At the HSE06 on r²SCAN geometries level, a Ga atom (bonded to 4 O; 3.24 Å from the defect) at an O vacancy (charge 0; the missing O was bonded to 2 In and 1 Zn; nearest metals Zn at 1.7 Å, In at 1.8 Å, In at 2.3 Å, Ga at 3.2 Å and Ga at 3.2 Å) in a-InGaZnO4 model prepared by cooling at 270 K/ps (remark: such values missed their lab check; a learned potential made the glass) shows a ⁷¹Ga quadrupole coupling C_Q (eQV_zz/h) of 22.7 MHz.